Calculated properties

Within PBEsol, ordered SrHf0.5Ti0.5O3 in P4/mmm, tetragonal (+1.5% uniaxial strain along [100]) is found to have a harmonic average of the effective mass of holes over crystal directions of 1.228 m_0, an E_strained − E_unstrained of 2.202 meV per atom and a σ (uniaxial, tension positive) of 3.865 GPa. A 2D sheet of zirconium molybdate was studied in PBEsol (remark: doubtful), where its harmonic average of the effective mass of holes over crystal directions equals 5.776 m_0.